| Compound | System | Functional | Remark | r_min(Ga–Mo) measured from the solute [angstrom] | r_min(Ga–O) measured from the solute [angstrom] | Q_Bader(Ga solute) [e] | Atomic volume of the Ga solute (Voronoi) [Å³] |
|---|---|---|---|---|---|---|---|
| gallium at the coincidence-lattice interface of molybdenum (110) with the oxygen-terminated (0001) face of α-quartz SiO₂ | most stable site, one solute atom per 1.19 nm², matched at 17:6 surface cells, rotated by 4.7°, SiO2 strained by -0.9% and -4.3% | r2SCAN | an idealized interface, with no sites tried inside the SiO2; the partner has distorted | 2.59 | 3.26 | -0.18 | 16.8 |